Simulation summary

orthorhombic MgPb (Pmma, no. 51), +2% uniaxial strain along [010]
functional: DFT-PBEsol
DOS within ~0.2 eV of EF: 0.421 states/eV per atom
Fermi velocity averaged over the Fermi surface: 11.61 10⁵ m/s